First-principles data

At the rVV10 level, NbWS4 [P2/m] (remark: doubtful: the cell and its end members may not have kept one structure) shows an energy of mixing from NbS2 and WS2 in the R-3m structure of 2.859 meV/atom.
According to GFN1-xTB (tight binding), Nb3WS8 [R-3m] (remark: doubtful: the cell and its end members may not have kept one structure) has an energy of mixing from NbS2 and WS2 in the R-3m structure of -23.44 meV/atom.